With r2SCAN meta-GGA, we obtain for Y2CS (R-3m) (at 300 K) a frequency below which phonons contribute 50% of κ_L in 100 nm grains of 122 1/cm and a frequency below which phonons contribute 90% of κ_L in 100 nm grains of 239 1/cm.
Calculations on tetragonal BeCu2S4Si (I-42m) with HSE06 hybrid DFT yield a high-frequency dielectric constant ε_∞ of 5.92, a RI of 2.43, an optical anisotropy Δn of 0.104, an optical reflectivity at photon energies below E_g of 0.174 and an α_e of 19.7 Å³ per formula unit.